Computed values

compound  space group  system  theory  result
CaGe3Se2S2  P4/mmm  on the lattice of CaSn3Se2S2  PBEsol  average nearest-neighbour interatomic distance 2.917 Å; avg. NN distance at the Ge site (6 neighbors) 2.917 Å
Mg2Zn2SeTe3  Fmm2  -1.5% uniaxial strain along [100], other dimensions held  r2SCAN  strain energy 1.644 meV atom⁻¹; stress along the uniaxial loading direction (positive for tension) -1.166 GPa
SrMg2N2  P4mm  -1% uniaxial strain along [100]  PBEsol  mean atomic volume 16.1 Å3/atom
Zr3SiO8  P2/m  -  MACE-MPA-0 (machine-learned potential)  mean atomic volume 12.0 Å3/atom